Compound & Theory & Remark & Reaction energy with each species adsorbed separately [eV] \\
\hline
the reaction RuO3(OH)* → RuO4* + H* on Ru(0001) & r2SCAN+rVV10//rev-vdW-DF2 & this method puts whole depositions too far uphill & 0.18 \\
scission of chemisorbed Mo(PF$_3$) into adsorbed Mo and adsorbed PF$_3$ on tetragonal MoSi$_2$(112) terminated by Si & r2SCAN+rVV10//rev-vdW-DF2 & this method puts whole depositions too far uphill & 1.28 \\
elementary step CH$_3$CHCH* + * → CH$_3$CCH* + H* on RuAl(100) with Al termination & optB88-vdW//rev-vdW-DF2 & not checked against measurements; the program warned about an electronic state & 0.26 \\
the reaction Ti(CH3CH(CH3)O)2* → Ti(CH3CH(CH3)O)* + CH3CH(CH3)O* on Al-terminated Al3Ti(110) & RPBE//rev-vdW-DF2 & this method puts whole depositions too far uphill & 0.40 \\